{"formula": "the aqueous half-reaction [Fe(CN)2(H2O)4]⁺ + e⁻ ⇌ [Fe(CN)2(H2O)4]", "case": "ligand, in any protonation state: cyanide", "xc": "ωB97M-V/SMD//B3LYP-D4 with no outer waters and a literature proton hydration energy", "remark": "this method missed its lab check; the method's mean absolute error on like measurements is 0.49 V", "standard reduction potential vs SHE [V]": 1.50}
{"formula": "aqueous half-reaction [MoCl3(OH)(H2O)2] + H⁺ + e⁻ ⇌ [MoCl3(H2O)3]", "xc": "r2SCAN-D4/SMD//B3LYP-D4 with 12 explicit outer waters", "remark": "the method's mean absolute error on like measurements is 0.30 V", "standard reduction potential vs SHE [V]": 0.08}
{"formula": "aqueous half-reaction [MoO(OH)3(H2O)] + H2O + e⁻ ⇌ [Mo(OH)5(H2O)]⁻", "xc": "LC-ωPBE-D3(BJ)/SMD//B3LYP-D4 with no outer waters and a literature proton hydration energy", "remark": "the same calculation in ωB97M-V/SMD missed its lab check; the method's mean absolute error on like measurements is 0.44 V", "standard reduction potential vs SHE [V]": -1.02}
{"formula": "aqueous half-reaction [Cu(C3H6NO3)(H2O)4]⁺ + e⁻ ⇌ [Cu(C3H6NO3)(H2O)2] + 2 H2O", "case": "ligand, in any protonation state: L-serinate", "xc": "r2SCAN-D4/SMD//B3LYP-D4 with 12 explicit outer waters", "remark": "the method's mean absolute error on like measurements is 0.30 V", "standard reduction potential vs SHE [V]": -0.19}
{"formula": "aqueous half-reaction [Mn(OH)(H2O)5]²⁺ + e⁻ ⇌ [Mn(OH)(H2O)5]⁺", "xc": "r2SCAN-D4/SMD//B3LYP-D4 with 12 explicit outer waters", "remark": "the method's mean absolute error on like measurements is 0.30 V; a structure keeps a stray imaginary mode", "standard reduction potential vs SHE [V]": 0.46}
{"formula": "one-electron reduction of [Ce(OH)3(H2O)4]⁺ to [Ce(OH)2(H2O)5]⁺ with uptake of one H⁺ in water", "xc": "ωB97M-V/SMD//B3LYP-D4 with 12 explicit outer waters", "remark": "the method's mean absolute error on like measurements is 0.19 V", "standard reduction potential vs SHE [V]": 1.46}
{"formula": "one-electron reduction of [V(OH)2(H2O)4]⁺ to [V(OH)(H2O)5]⁺ with uptake of one H⁺ in water", "xc": "ωB97M-V/C-PCM//B3LYP-D4 with no outer waters", "remark": "the same calculation in ωB97M-V/SMD missed its lab check", "standard reduction potential vs SHE [V]": -0.30}
{"formula": "aqueous half-reaction [Mn(NH3)(H2O)5]³⁺ + e⁻ ⇌ [Mn(NH3)(H2O)5]²⁺", "xc": "PBE0-D3(BJ)/SMD//B3LYP-D4 with 12 explicit outer waters", "remark": "the method's mean absolute error on like measurements is 0.19 V", "standard reduction potential vs SHE [V]": 1.36}
{"formula": "aqueous half-reaction [MoO3Cl2(H2O)]²⁻ + H⁺ + e⁻ ⇌ [MoO2Cl2(OH)]²⁻ + H2O", "xc": "PBE0-D3(BJ)/SMD//B3LYP-D4 with 12 explicit outer waters", "remark": "the method's mean absolute error on like measurements is 0.19 V", "standard reduction potential vs SHE [V]": 0.05}
{"formula": "one-electron reduction of [VOCl2(H2O)3]⁺ to [VCl2(OH)(H2O)3]⁺ with uptake of one H⁺ in water", "xc": "ωB97M-V/SMD//B3LYP-D4 with no outer waters", "remark": "this method missed its lab check; the method's mean absolute error on like measurements is 0.49 V", "standard reduction potential vs SHE [V]": 1.18}
{"formula": "aqueous half-reaction [Ru(C2H7NO)(H2O)4]³⁺ + e⁻ ⇌ [Ru(C2H7NO)(H2O)4]²⁺", "case": "ligand, in any protonation state: ethanolamine", "xc": "ωB97M-V/C-PCM//B3LYP-D4 with no outer waters and a literature proton hydration energy", "remark": "the same calculation in ωB97M-V/SMD missed its lab check", "standard reduction potential vs SHE [V]": 1.52}
{"formula": "the aqueous half-reaction [CrO3(OH)]⁻ + 2 H2O + 3 H⁺ + 3 e⁻ ⇌ [Cr(OH)4(H2O)2]⁻", "xc": "ωB97M-V/SMD//B3LYP-D4 with 12 explicit outer waters", "remark": "the method's mean absolute error on like measurements is 0.19 V", "standard reduction potential vs SHE [V]": 1.38}
{"formula": "aqueous half-reaction [Fe(NH3)3(H2O)3]³⁺ + e⁻ ⇌ [Fe(NH3)3(H2O)3]²⁺", "xc": "r2SCAN-D4/SMD//B3LYP-D4 with 12 explicit outer waters", "remark": "the method's mean absolute error on like measurements is 0.30 V", "standard reduction potential vs SHE [V]": 0.39}
{"formula": "the aqueous half-reaction [PtCl(OH)3(H2O)2] + 2 H⁺ + 2 e⁻ ⇌ [PtCl(OH)(H2O)2] + 2 H2O", "xc": "ωB97M-V/SMD//B3LYP-D4 with 12 explicit outer waters", "remark": "the method's mean absolute error on like measurements is 0.19 V", "standard reduction potential vs SHE [V]": 0.94}
{"formula": "aqueous half-reaction [VO2Cl(H2O)3] + e⁻ ⇌ [VOCl(OH)2(H2O)]⁻ + H2O", "xc": "r2SCAN-D4/SMD//B3LYP-D4 with 12 explicit outer waters", "remark": "the method's mean absolute error on like measurements is 0.30 V", "standard reduction potential vs SHE [V]": 0.41}
{"formula": "[VOCl2(H2O)3]⁺/⁰ couple in water", "xc": "ωB97M-V/SMD//B3LYP-D4 with no outer waters and a literature proton hydration energy", "remark": "this method missed its lab check; the method's mean absolute error on like measurements is 0.49 V", "standard reduction potential vs SHE [V]": 2.33}
{"formula": "the aqueous half-reaction [CoCl3(H2O)3] + e⁻ ⇌ [CoCl3(H2O)3]⁻", "xc": "LC-ωPBE-D3(BJ)/SMD//B3LYP-D4 with no outer waters and a literature proton hydration energy", "remark": "the same calculation in ωB97M-V/SMD missed its lab check; the method's mean absolute error on like measurements is 0.44 V", "standard reduction potential vs SHE [V]": 1.74}
{"formula": "aqueous half-reaction [Ir(NH3)(H2O)5]⁴⁺ + e⁻ ⇌ [Ir(NH3)(H2O)5]³⁺", "xc": "PBE0-D3(BJ)/SMD//B3LYP-D4 with no outer waters and a literature proton hydration energy", "remark": "the same calculation in ωB97M-V/SMD missed its lab check; the method's mean absolute error on like measurements is 0.38 V", "standard reduction potential vs SHE [V]": 2.94}
{"formula": "electrochemical reduction of [SnF2(OH)3(H2O)]⁻(aq) to [SnF2(OH)]⁻(aq) + 3 H2O by 2 e⁻ and 2 H⁺", "xc": "PBE0-D3(BJ)/SMD//B3LYP-D4 with 12 explicit outer waters", "remark": "the method's mean absolute error on like measurements is 0.19 V", "standard reduction potential vs SHE [V]": 0.27}
{"formula": "aqueous half-reaction [RuF2(OH)3(H2O)]⁻ + H⁺ + e⁻ ⇌ [RuF2(OH)2(H2O)2]⁻", "xc": "PBE0-D3(BJ)/SMD//B3LYP-D4 with no outer waters", "remark": "the same calculation in ωB97M-V/SMD missed its lab check; the method's mean absolute error on like measurements is 0.38 V", "standard reduction potential vs SHE [V]": 0.13}
{"formula": "aqueous half-reaction [RuF6]²⁻ + e⁻ ⇌ [RuF6]³⁻", "xc": "PBE0-D3(BJ)/SMD//B3LYP-D4 with 12 explicit outer waters", "remark": "the method's mean absolute error on like measurements is 0.19 V", "standard reduction potential vs SHE [V]": 0.30}
{"formula": "aqueous half-reaction [Fe(CN)(H2O)5]²⁺ + e⁻ ⇌ [Fe(CN)(H2O)5]⁺", "case": "ligand, in any protonation state: cyanide", "xc": "r2SCAN-D4/SMD//B3LYP-D4 with no outer waters and a literature proton hydration energy", "remark": "the same calculation in ωB97M-V/SMD missed its lab check; the method's mean absolute error on like measurements is 0.26 V", "standard reduction potential vs SHE [V]": 1.05}
{"formula": "aqueous half-reaction [Cu(NH3)(H2O)4]²⁺ + e⁻ ⇌ [Cu(NH3)(H2O)2]⁺ + 2 H2O", "xc": "PBE0-D3(BJ)/SMD//B3LYP-D4 with no outer waters and a literature proton hydration energy", "remark": "the same calculation in ωB97M-V/SMD missed its lab check; the method's mean absolute error on like measurements is 0.38 V", "standard reduction potential vs SHE [V]": 0.64}
{"formula": "[Co(SO4)(H2O)5]⁺/⁰ couple in water", "case": "ligand, in any protonation state: sulfate", "xc": "ωB97M-V/SMD//B3LYP-D4 with 12 explicit outer waters", "remark": "the method's mean absolute error on like measurements is 0.19 V", "standard reduction potential vs SHE [V]": 1.72}